Computed values

[r²SCAN+U] lithium nickel iron oxide Li4Ni3Fe4O11 [Cm]: ΔHf = -1.73 eV atom⁻¹